Simulation summary

| Crystal | Case | Method | Remark | Barrier height from the separately adsorbed reactants [eV] |
|---|---|---|---|---|
| Langmuir–Hinshelwood step Si₂H₆* + F* → SiH₃SiH₂* + HF* on the (321) surface of Mo precovered with 10.8 F per nm² | 1.11 nm² cell | r2SCAN+rVV10//rev-vdW-DF2 | the same calculation in rev-vdW-DF2 missed its lab check on clean surfaces' barriers; an adsorbate has partly split; an adsorbed state may be short-lived; it may split as it lands; the barrier may be far too high, as the path may not begin at the reactant's lowest pose | 2.62 |
| reaction Ir(CH2CHCHCH2)(Cp)* + O* → Ir(CH2CHCCH2)(Cp)* + OH* on Ir(211) precovered with 7.7 O per nm² | 1.82 nm² cell | optB88-vdW//rev-vdW-DF2 | the same calculation in rev-vdW-DF2 missed its lab check on clean surfaces' barriers | 1.34 |
| CH₂C(O)O* + O* → CHC(O)O* + OH* step on the (100) surface of Rh | - | optB88-vdW//rev-vdW-DF2 | the same calculation in rev-vdW-DF2 missed its lab check | 1.34 |